Calculated properties

Pt3Se2 (R32, rhombohedral) / DFT (PBEsol) / lowest Γ-point phonon frequency excluding acoustic modes (imaginary reported as negative): 100.6 cm⁻¹